{"compound": "Sr3PdSn3", "space_group": "C2/m", "method": "r2SCAN", "closest Pd–Sn contact distance [Å]": 2.77, "minimum Sn–Sn interatomic distance [Å]": 2.94, "closest Sr–Sn contact distance [Å]": 3.36}
{"compound": "CuMn4AlSe8", "space_group": "F-43m", "method": "r2SCAN", "magnetization M [μB per atom]": 1.14}
{"compound": "TlAmTe2", "space_group": "R-3m, rhombohedral", "method": "r²SCAN+rVV10", "⟨V_Bader⟩(Tl) [Å^3]": 32.0, "⟨V_Bader⟩(Am) [Å^3]": 23.3, "⟨V_Bader⟩(Te) [Å^3]": 42.7}
{"compound": "Zr3Zn4Al2", "space_group": "C2/m, monoclinic", "method": "r2SCAN", "lightness in the CIE L*a*b* color space": 74, "CIE 1976 a* coordinate": 1, "CIELAB b*": 6, "chroma C*": 6}
{"compound": "Hf2IrPd", "space_group": "C2/m, monoclinic", "method": "r2SCAN", "bulk resistivity times mean free path along the axis where the product is largest [×10⁻¹⁶ Ω m²]": 19.2}
{"compound": "ordered Cs1.5K0.5CdCl4", "space_group": "P-3m1, trigonal", "method": "r²SCAN+rVV10", "me* [m₀]": 0.50}
{"compound": "SrHfGeO5", "space_group": "C2/c, monoclinic", "method": "r2SCAN", "bulk elastic modulus [GPa]": 112}
{"compound": "YAgTeSe", "space_group": "P21, monoclinic", "method": "r²SCAN+rVV10", "energy above the convex hull [meV/atom]": 48, "cohesion energy [eV per atom]": 4.43, "D_calc [g cm⁻³]": 6.27, "formation energy with SOC [eV per atom]": -1.241}
{"compound": "Cs3Ag2VCl9", "space_group": "P-3m1, trigonal", "method": "HSE06", "calculated band-gap energy [eV]": 0.00}
{"compound": "SrCuMnS3", "space_group": "P21/m, monoclinic", "method": "r2SCAN", "average Bader charge of Sr [e]": 1.53, "average Bader charge of Cu [e]": 0.45, "average Bader charge of Mn [e]": 1.35, "average Bader charge of S [e]": -1.11}
{"compound": "La2Mg3Zn2", "space_group": "C2/m, monoclinic", "method": "r2SCAN", "rigidity modulus [GPa]": 18.5, "modulus of elasticity [GPa]": 48.6, "Poisson ratio (ν)": 0.32, "D_calc [g cm⁻³]": 4.50, "incompressibility K [GPa]": 43.8, "universal elastic anisotropy index": 3.2}
{"compound": "SrSc2Zn9", "space_group": "R-3m, rhombohedral", "method": "r2SCAN", "average Bader charge of Sr [e]": 1.29, "average Bader charge of Sc [e]": 1.47, "average Bader charge of Zn [e]": -0.47}